First-principles data

wurtzite GaN with Be on 4.17% of the cation sites and Ge on 4.17% of the cation sites (stress-free, one quasi-random Ga44Be2Ge2N48 cell) was studied in r2SCAN+rVV10, where its effective CN of Ga equals 4.0, its mean interatomic distance from Ga to its bonded neighbors equals 1.941 Å, its effective CN of Be equals 4.0, its mean interatomic distance from Be to its bonded neighbors equals 1.815 Å, its effective CN of Ge equals 4.0 and its mean interatomic distance from Ge to its bonded neighbors equals 1.877 Å. wurtzite GaN with Be on 4.17% of the cation sites and Hf on 4.17% of the cation sites (stress-free, one quasi-random Ga44Be2Hf2N48 cell) was studied in r2SCAN+rVV10, where its effective CN of Ga equals 4.0, its mean interatomic distance from Ga to its bonded neighbors equals 1.945 Å, its effective CN of Be equals 4.0, its mean interatomic distance from Be to its bonded neighbors equals 1.822 Å, its effective CN of Hf equals 4.0 and its mean interatomic distance from Hf to its bonded neighbors equals 2.034 Å.